BiCoGaO₆ in P4₂nm was studied in r2SCAN+U+rVV10, where its energy of formation equals -1.24 eV per atom.

Within r2SCAN, Sc3ZrN in P63/mmc (remark: the magnetic order is undecided) is found to have a net moment of 0.00 μB per atom.